DFT results

Calculations on a free-standing 2D crystal of S₃Se₅Sn₄ [Cm] (3 layers thick) with rVV10 yield a calculated band gap of 0.7 eV.

Calculations on a (001)-cut slab of O₂Si (thickness: approx. 9 Å) with PBE yield an electron affinity of 4.6 eV.

Calculations on the (100) facet of Co₂GeSi [P2₁] (13.6 Å thick layer) with PET-OMat-S (machine-learned potential) yield a surface energy of 1.4 J/m².

With LDA, we obtain for a neutral O interstitial in rutile SnO2 [P42/mnm] (24-atom cell, Sn-rich) (remark: doubtful: it includes the strain energy of another functional's geometry) a defect formation energy of 4.6 eV.